Calculated properties

According to HSE06+SOC, valence-band holes in Cu2InAlSeS3 (space group P1) has an absolute Seebeck coefficient S(T = 600 K) at doping level N = 1e+18 cm⁻³ of 703 μV/K, an absolute Seebeck coefficient S(T = 600 K) at doping level N = 1e+19 cm⁻³ of 505 μV/K, an absolute Seebeck coefficient S(T = 600 K) at doping level N = 1e+20 cm⁻³ of 314 μV/K and an absolute Seebeck coefficient S(T = 600 K) at doping level N = 1e+21 cm⁻³ of 149 μV/K.

At the DFT (r2SCAN) level, SrCu2Ga (space group R-3m) shows a % change in a per 1% change in cell volume of 0.25 and a percentage change in lattice constant c for a volume change of 1% of 0.51.

According to r²SCAN+rVV10 and HSE06, C13H14Cl2CoN2 (space group Imm2) (remark: signs depend on the cell's orientation) has a piezoelectric stress coefficient e15 of 0.01 C m⁻², a piezoelectric stress coefficient e24 of 0.12 C m⁻², a piezoelectric stress coefficient e31 of 0.05 C m⁻², a piezoelectric stress coefficient e32 of 0.04 C m⁻² and a piezoelectric stress coefficient e33 of 0.12 C m⁻².

According to r²SCAN+SOC, Cd2P3I (space group C2/c) has an undoped Seebeck coefficient at 900 K of -433 μV/K.

At the r²SCAN+SOC level, eta-Nb3Cr3C (remark: The undoped crystal's own electrons and holes change the coefficient by 10 μV/K or more up to 10²¹ per cm³ at 300 K, up to 10²¹ at 600 K and up to 10²¹ at 900 K, and the second set's often at heavier doping and lower temperature too. Those values, of which some even have their sign reversed, hang on the overlap, and on giving electrons and holes the same relaxation time. r2SCAN can close a real gap. HSE06 gives these bands no gap) shows an undoped Seebeck coefficient at room temperature in the density-of-states scattering model of -14 μV/K, an undoped Seebeck coefficient at 600 K in the density-of-states scattering model of -10 μV/K and an undoped Seebeck coefficient at 900 K in the density-of-states scattering model of -9 μV/K.

According to r²SCAN+U, Ca3MgMnO6 (space group R-3c) (temperature: 600 K) has an intragrain lattice thermal conductivity along a for a grain size of 100 nm of 2.9 W/(m K), a phonon thermal conductivity in the b direction inside one 100 nm grain of 2.9 W/(m K) and an intragranular κ_lat along the c axis (grain size 100 nm) of 4.5 W/(m K).

According to HSE06+SOC, valence-band holes in ordered SnTe0.75Se0.25 (space group Cmmm) has a maximum power factor divided by relaxation time at room temperature of 24 ×10¹⁰ W/(m K² s), a maximum power factor divided by relaxation time at 600 K of 69 ×10¹⁰ W/(m K² s) and a maximum power factor divided by relaxation time at 900 K of 110 ×10¹⁰ W/(m K² s).

According to r²SCAN+SOC, valence-band holes in β-bismuth tetratitanate has a maximum power factor divided by relaxation time at room temperature of 11 ×10¹⁰ W/(m K² s), a maximum power factor divided by relaxation time at 600 K of 18 ×10¹⁰ W/(m K² s) and a maximum power factor divided by relaxation time at 900 K of 27 ×10¹⁰ W/(m K² s).

According to hybrid DFT (HSE06), indium vanadate-III has a high-frequency relative permittivity of 3.67, a refr. index of 1.92, a birefringence of 0.053, a reflectivity below the band gap of 0.099 and an electronic dipole polarizability of 9.14 Å³ per formula unit.

According to r²SCAN+SOC, electrons in CH3NH3AsO2·H2O (space group P21) has an absolute Seebeck coefficient S(T = 900 K) at doping level N = 1e+18 cm⁻³ of -756 μV/K, an absolute Seebeck coefficient S(T = 900 K) at doping level N = 1e+19 cm⁻³ of -558 μV/K, an absolute Seebeck coefficient S(T = 900 K) at doping level N = 1e+20 cm⁻³ of -360 μV/K and an absolute Seebeck coefficient S(T = 900 K) at doping level N = 1e+21 cm⁻³ of -168 μV/K.

According to DFT (r2SCAN), BiAl2S4 (space group P4/nnc) (temperature: 300 K) has a κ_L along a of 4.0 W/(m K), a b-axis lattice thermal conductivity of 4.0 W/(m K) and a κ_lat (c axis) of 8.3 W/(m K).

According to r²SCAN+rVV10, KMgSb (space group P4/nmm) (temperature: 600 K) has a median v_g (heat carriers, lowest-κ direction) of 1.1 km/s and a median phonon lifetime (heat-carrying modes, minimum-κ direction) of 6.8 ps.